DFT results

## LaScGa$_6$ (space group P4/mmm), In$_{\mathrm{Ga}}$ (next to 8 Ga and 4 La), 1 in 24
HSE12s results
density of states within about 0.4 eV of the Fermi energy: 0.373 states/eV per atom

## YSc$_4$Hf (space group Amm2)
HSE06 results
remark: doubtful: it includes the strain energy of another functional's geometry
E$_f$: 0.05 eV/atom

## Au$_7$Ag$_5$ (space group C2/m), Pd$_{\mathrm{Ag}}$ (next to 5 Ag and 7 Au), 1 in 15
r2SCAN+rVV10+SOC results
density of states within about 0.4 eV of the Fermi energy: 0.265 states/eV per atom

## PtPd3Sb (space group C2/m), Ag substituting for Pd (next to 6 Pd, 1 Pt and 5 Sb), 1 in 18
PBEsol results
cell length a: 8.797 Å
cell parameter along the b axis: 4.013 Å
c-axis lattice parameter: 9.050 Å
average distance from the dopant site to its 12 nearest neighbors: 2.900 Å
relative change in mean atomic volume: 0.526 %

## TiAl3-type TaPd$_3$, In$_{\mathrm{Pd}}$ (site 1 of 2), 1 in 27
MACE-MPA-0 (machine-learned potential) results
substitutional energy: 0.88 eV

## Ru₂IrNiAl₄ (space group No. 166), neutral point defect V(Ir), 32-atom cell, from the pure elements
PBEsol results
defect formation energy: 2.65 eV

## K2HF (space group P4/mmm), Cs substituting for K (next to 4 F and 2 H), 1 in 16
HSEsol results
calculated max. energy gap near E$_F$: 4.731 eV
calculated E$_{LUMO}$ − E$_{HOMO}$: 4.731 eV

## MgZn$_3$S$_4$ (space group Cm), (0 1 0) surface plane, 7.7 Å film
HSE06 results
surface energy per unit area: 0.45 J/m²

## Ta$_2$WMoSe$_8$ (space group P$\bar{6}$m2), P$_{\mathrm{Se}}$ (site 2 of 4), 1 in 32
HSE06+D3(BJ) results
remark: doubtful: the cell isn't fully relaxed
substitutional energy: 1.45 eV

## NiAlNO (space group P4/nmm), (1 0 1) surface plane, 12.5 Å film
LDA results
remark: doubtful: it includes the strain energy of another functional's geometry
surface energy per unit area: 0.93 J/m²

## Sr2HfPbO6 (space group P21/c), (010) surface, 5.9 Å film
r²SCAN results
E$_{vac}$ − E$_{CBM}$: 3.07 eV

## tetragonal PbTiO3 (space group P4mm), Hf substituting for Pb, 1 in 8
PET-OMat-S (machine-learned potential) results
substitutional energy: -2.82 eV

## Ti$_2$AlN (space group R3m), V$_{\mathrm{Ti}}^{0}$ (site 2 of 2), 28-atom cell
HSE06 results
density of states within about 0.4 eV of the Fermi energy: 0.330 states/eV per atom

## CoNi$_5$ (space group Cmmm)
r2SCAN+rVV10 results
volume: 10.4 Å^3/atom

## Ba2AgCu (space group P21/m), (010) surface, 9.3 Å film
PBEsol results
density of states within about 0.2 eV of the Fermi energy: 0.810 states/eV per atom

## CoRu$_3$Ni$_3$ (space group Imm2)
HSE06 results
remark: doubtful: the cell isn't fully relaxed
calculated bandgap energy: 0.00 eV